Computed values

LAK on r2SCAN geometries gives an O atom (bonded to 2 In and 2 Ga; 2.68 Å from the defect) at an O vacancy holding two H (charge +2; as one H on metal and a hydroxyl; the missing O was bonded to 2 In and 2 Ga; nearest metals Ga at 1.7 Å, In at 2.3 Å, In at 2.4 Å, Ga at 2.6 Å and In at 3.5 Å) in amorphous indium gallium zinc oxide with an atomic ratio of In:Ga:Zn = 3:2:1 (remark: such values missed their lab check; a learned potential made the glass) a nuclear quadrupole coupling constant C_Q of ¹⁷O of 3.43 MHz.

LAK on r2SCAN geometries gives an O atom (bonded to 1 In and 2 Ga at 1.81 to 2.18 Å) in amorphous indium gallium zinc oxide with an atomic ratio of In:Ga:Zn = 1:4:1 (non-defective cell, melt-quench realization 6) (remark: such values missed their lab check; a learned potential made the glass) a nuclear quadrupole coupling constant C_Q of ¹⁷O of 5.07 MHz.